crystal	space group	method	result	experiment
AlOI	Pmmn	r2SCAN meta-GGA	hole mass in the heaviest direction 25.08 mₑ; holes' distance to the next band at their edge 0.10 eV; electrons' least distance to the next band, among the states near their edge 0.25 eV; holes' least distance to the next band, among the states near their edge 0.00 eV; mean hole mass within the layers in r2SCAN 0.42 mₑ	-
Tl3Cu3Ta2S8	C2	r2SCAN meta-GGA	hole mass in the heaviest direction 8.76 mₑ; holes' distance to the next band at their edge 0.20 eV	-
CdI	P-3m1	r2SCAN meta-GGA	hole mass in the heaviest direction 4.50 mₑ; holes' distance to the next band at their edge 0.97 eV; electrons' least distance to the next band, among the states near their edge 1.96 eV; holes' least distance to the next band, among the states near their edge 0.90 eV; mean electron mass within the layers in r2SCAN 0.26 mₑ	-
MnS (manganous sulfide)	P63/mmc	r2SCAN meta-GGA	hole mass in the heaviest direction 0.62 mₑ; holes' distance to the next band at their edge 0.00 eV; electrons' least distance to the next band, among the states near their edge 1.54 eV; holes' least distance to the next band, among the states near their edge 0.00 eV	-
Ga2Se3 (gallium sesquiselenide)	R3m	r²SCAN+rVV10	hole mass in the heaviest direction 7.91 mₑ; holes' distance to the next band at their edge 0.52 eV; electrons' least distance to the next band, among the states near their edge 0.90 eV; holes' least distance to the next band, among the states near their edge 0.24 eV; mean hole mass within the layers 0.41 mₑ	-
CsRbPb2Br6	I-42m	r²SCAN+rVV10	hole mass in the heaviest direction 0.32 mₑ; holes' distance to the next band at their edge 1.60 eV; electrons' least distance to the next band, among the states near their edge 0.32 eV; holes' least distance to the next band, among the states near their edge 1.47 eV	-
SnO	Cmce	r²SCAN+rVV10	hole mass in the heaviest direction 4.93 mₑ; holes' distance to the next band at their edge 1.71 eV; electrons' least distance to the next band, among the states near their edge 0.78 eV; holes' least distance to the next band, among the states near their edge 1.24 eV; electron mass in the lightest direction within the layers 0.26 mₑ; ratio of the heaviest to the lightest electron mass within the layers 1.1	-
Ba2CdTeO6	Fm-3m	r2SCAN meta-GGA	hole mass in the heaviest direction 2.50 mₑ; holes' distance to the next band at their edge 0.00 eV; electrons' least distance to the next band, among the states near their edge 3.56 eV; holes' least distance to the next band, among the states near their edge 0.00 eV; distance from the electrons' edge to the other spin's 0.00 eV; distance from the holes' edge to the other spin's 0.00 eV	-
LiNbN2	P63/mmc	r2SCAN meta-GGA	hole mass in the heaviest direction 0.99 mₑ; density-of-states mass of the holes 2.87 mₑ; holes' distance to the next band at their edge 1.26 eV; holes' least distance to the next band, among the states near their edge 1.04 eV; limited density-of-states mass of the electrons 1.24 mₑ	-
BiIrTe	P213	r2SCAN meta-GGA	hole mass in the heaviest direction 0.30 mₑ; holes' distance to the next band at their edge 0.67 eV; electrons' least distance to the next band, among the states near their edge 0.00 eV; holes' least distance to the next band, among the states near their edge 0.40 eV; complexity factor of the electrons in r2SCAN 7.3	-
In2Te2Se	Cc	r²SCAN+rVV10	hole mass in the heaviest direction 2.01 mₑ; holes' distance to the next band at their edge 0.03 eV; electrons' least distance to the next band, among the states near their edge 0.11 eV; holes' least distance to the next band, among the states near their edge 0.01 eV	-
CsSnBrCl2	P4/mbm	r²SCAN+rVV10	hole mass in the heaviest direction 0.18 mₑ; holes' distance to the next band at their edge 1.89 eV; electrons' least distance to the next band, among the states near their edge 0.40 eV; holes' least distance to the next band, among the states near their edge 1.77 eV; distance from the electrons' edge to the other spin's 0.00 eV; distance from the holes' edge to the other spin's 0.00 eV	-
InSe (indium(II) selenide)	R-3m	r²SCAN+rVV10	hole mass in the heaviest direction 1.74 mₑ; holes' distance to the next band at their edge 1.22 eV; electrons' least distance to the next band, among the states near their edge 1.69 eV; holes' least distance to the next band, among the states near their edge 1.12 eV; mean mass of the heavier carrier 0.30 mₑ	InSe (hexagonal): hole mass 0.5 m_e (in the basal plane)
petedunnite (CaZnSi2O6)	C2/c	r2SCAN meta-GGA	hole mass in the heaviest direction 6.89 mₑ; holes' distance to the next band at their edge 0.16 eV; electrons' least distance to the next band, among the states near their edge 2.21 eV; holes' least distance to the next band, among the states near their edge 0.00 eV; distance from the electrons' edge to the other spin's 0.00 eV; distance from the holes' edge to the other spin's 0.00 eV	-
CrTeCl	P3m1	r²SCAN+rVV10	hole mass in the heaviest direction 11.38 mₑ; holes' distance to the next band at their edge 0.00 eV; electrons' least distance to the next band, among the states near their edge 0.66 eV; holes' least distance to the next band, among the states near their edge 0.00 eV	-
BaMn2N2	I4/mmm	r2SCAN meta-GGA	hole mass in the heaviest direction 2.13 mₑ; holes' distance to the next band at their edge 0.11 eV; electrons' least distance to the next band, among the states near their edge 0.53 eV; holes' least distance to the next band, among the states near their edge 0.00 eV	-